KLi2As [R-3m, No. 166] was studied in HSE06, where its calculated maximum bandgap in the neighbourhood of the Fermi energy equals 1.056 eV and its calculated HOMO-LUMO gap equals 1.056 eV.
Ru incorporated on the Ag sublattice in Ti2Ag [I4/mmm, No. 139] (on 1 of 9 sublattice sites) was studied in PBEsol, where its substitutional energy equals -0.45 eV.
Ta incorporated on the Si sublattice (site 3 of 4) in HfSi2C3 [P3m1, No. 156] (on 1 of 16 sublattice sites) was studied in HSE06 (remark: doubtful: it includes the strain energy of another functional's geometry), where its substitutional energy equals 1.49 eV.
Al2CO [I-42d] was studied in PBEsol, where its enthalpy of formation equals -1.26 eV atom⁻¹.
Fe2Pd5Pt [I4/mmm, No. 139] was studied in LDA, where its MAE per unit volume (positive for easy-axis anisotropy) equals 0.605 MJ/m³, its orbital moment of the most magnetic element equals 0.083 μ_B, its energy of mixing ΔE_mix (reference states: FePd3 and FePt3, both in space group Pm-3m) equals -8.114 meV/atom, its ν (Hill average) equals 0.330, its longitudinal sound velocity v_l (polycrystalline) equals 5.231 km/s and its S-wave velocity of the polycrystalline material equals 2.636 km/s.
Al incorporated on the In sublattice (site 6 of 6) in In6GaAs7 [Cm, No. 8] (on 1 of 18 sublattice sites) was studied in HSE06, where its substitutional energy equals -0.50 eV.
Within r2SCAN, the (001) surface of Sc2S3 [Fddd] (10.9 Å film) is found to have a VBM depth below vacuum of 5.84 eV.
ScCuSnS3 [Cmc21, No. 36] was studied in HSE06, where its lattice constant a equals 3.813 Å, its unit cell dimension b equals 13.04 Å, its unit-cell edge length c equals 9.890 Å, its ρ_calc equals 4.367 g/cm3, its mean distance to the closest neighbouring atom equals 2.407 Å and its shortest nearest-neighbor distance equals 2.286 Å.
A (110) slab of VMn2Ga [Fm-3m, No. 225] (4.1-Å-thick slab) was studied in r2SCAN (remark: doubtful), where its mean distance to the closest neighbouring atom equals 2.597 Å, its film thickness t from the outermost nuclear positions equals 2.437 Å and its shortest nearest-neighbor distance equals 2.580 Å.
Within PBEsol, Nb2B3 [Cmcm, No. 63] is found to have a N(E) within ~0.4 eV of E_F of 0.282 states/eV per atom.
Within r2SCAN, beta-silver tetraiodocadmate [I-42m, No. 121] is found to have an enthalpy of formation of -0.63 eV atom⁻¹.
Within PBEsol, the (010) surface of HgZn2O3 [Fdd2] (15.3 Å film) is found to have a calculated lowest direct bandgap of 0.285 eV.
A (010) slab of MgAu3Zn4 [C2/m, No. 12] (9.1-Å-thick slab) was studied in HSE06, where its N(E) within ~0.2 eV of E_F equals 0.227 states/eV per atom.
Within DD-r2SCANH, a neutral F interstitial in SnHfGe2O7 [C2] (33-atom cell) is found to have a calculated HOMO-LUMO gap of 2.360 eV, a total magnetization of the cell of 1 μ_B and a largest local magnetic moment (spin contribution) of 0.242 μ_B.
Within SevenNet-l3i5 (machine-learned potential), Cs2CaClI3 [Immm, No. 71] is found to have a bulk modulus B_0 of 11 GPa.
Within LDA, Ti3Pd3Ge2Si [P-62m] (remark: doubtful: it includes the strain energy of another functional's geometry) is found to have an enthalpy of formation of -0.80 eV atom⁻¹.
The (100) surface of YbAu2Si2 [I4/mmm] (8.5 Å film) was studied in SG4 (remark: doubtful: it includes the strain energy of another functional's geometry), where its γ_surf equals 1.17 J/m2.
Within r2SCAN+D3(BJ), a two-dimensional crystal of TlAu3O6 [C2/m, No. 12] (2-layer slab) is found to have a cleavage energy of 0.56 J/m2.
Within PBEsol+D3(BJ), ordered Sn1.5Si1.5N4 [Pm, No. 6] is found to have an atomic volume of 13.1 A^3/atom.
Within PBEsol, La7Zr [Fm-3m, No. 225] is found to have a N(E) within ~0.4 eV of E_F of 1.514 states/eV per atom.
Within N12, Ga substituting for B in AlB2-type VB2 [P6/mmm] (1 in 16) is found to have a N(E) within ~0.4 eV of E_F of 0.431 states/eV per atom.
A (11-20) slab of Sr2NiGe [R3m, No. 160] (4.2-Å-thick slab) was studied in HSE06, where its electron work function equals 2.83 eV.
Within SG4, a (100) slab of AgCuTeO [P4/nmm, No. 129] (7.5-Å-thick slab) (remark: doubtful: this method may have relaxed the cell to another structure than the given one) is found to have a γ_surf of 0.22 J/m2.
Li4SO [P4/mmm] was studied in SevenNet-l3i5 (machine-learned potential) (remark: doubtful: the cell and its end members may not have kept one structure), where its energy of mixing ΔE_mix (reference states: Li2S and Li2O, both in space group Fm-3m) equals 130.5 meV/atom.
A (11-20) slab of Ba2Pd6SiAs [R-3m, No. 166] (10.0-Å-thick slab) was studied in LDA, where its electron work function equals 3.79 eV.
BaPt2In [P63/mmc, No. 194] was studied in r2SCAN, where its atomic volume equals 26.0 A^3/atom.
Within PBEsol, a (100) slab of SrAuBi2 [P4/nmm, No. 129] (4.7-Å-thick slab) is found to have an electron work function of 3.57 eV.
Within r2SCAN+SOC, a (110) slab of U2PtC2 [I4/mmm, No. 139] (4.9-Å-thick slab) (remark: doubtful: it includes the strain energy of another functional's geometry) is found to have a γ_surf of 1.25 J/m2.
A (11-20) slab of UV2O6 [P-31m, No. 162] (9.9-Å-thick slab) was studied in HSE06 (remark: doubtful), where its calculated band gap E_g equals 1.10 eV.
Within HSE06, a (010) slab of Sc2ZrCoCu2Al3 [Amm2, No. 38] (17.0-Å-thick slab) is found to have a N(E) within ~0.2 eV of E_F of 0.557 states/eV per atom.
Within LDA, a (010) slab of Au4Cu2Zn3 [C2/m, No. 12] (7.6-Å-thick slab) (remark: doubtful) is found to have a N(E) within ~0.2 eV of E_F of 0.319 states/eV per atom.
Ti2NbCo3 [Imma, No. 74] was studied in HSE06, where its calculated band gap E_g equals 0.00 eV.